DFT results

r2SCAN+D3(BJ) gives SSe7Si3Sn (P1) (remark: doubtful: it includes the strain energy of another functional's geometry) an energy of mixing from Sn4SSe7 and Si4SSe7 in the C2 structure of 0.936 meV/atom.